Calculated properties

DFT (PBEsol) gives Cu2In2TeSeS2 (No. 1) a calculated bandgap of 0.00 eV.

r2SCAN meta-GGA gives an ordered Sc2S0.5Te2.5(010) slab (No. 12) (7.8 Å thick film) a surface formation energy of 0.53 J/m².